1. hexagonal CN$_3$Ta$_2$V$_2$ (P-6m2, no. 187): PBE (remark: doubtful) near-Fermi-level density of states (DOS, window half-width ≈ 0.2 eV) 0.537 states/eV per atom
2. lonsdaleite Si, +1% biaxial strain in (10-10), no Poisson relaxation: PBEsol (remark: doubtful: the gap is so narrow that the bands may be inverted) electron effective mass 0.27 m₀ [measured: unstrained Si (phase not stated): electron mass = 0.19 m_e (light electrons (smaller of two masses))]
3. tetragonal HfO$_6$Pb$_2$Ti (P4mm, no. 99): PBE formation energy -2.44 eV atom⁻¹
4. tetragonal Cu$_3$NiRu (I4mm, no. 107): PBE formation energy 0.16 eV atom⁻¹